Simulation summary

## pristine CoSi2(111) terminated by a complete Si–Co–Si triple layer, surface Si atom (bonded to 3 Co and 3 Si, and to Cl of the adsorbate; 0.1 Å below the adsorbate-free surface's top heavy atom) beside reacted AlMe2Cl (split into CH3AlCl (on Co and Si) and CH3 (on Si)), coverage = 0.91/nm2
r2SCAN+rVV10 results
remark: other products may be lower
shortest bond length Si-Co: 2.24 Å
longest bond length Si-Co: 2.27 Å
shortest bond length Si-Si: 2.57 Å
longest bond length Si-Si: 2.58 Å
bond length Si-Cl (to the adsorbate): 2.38 Å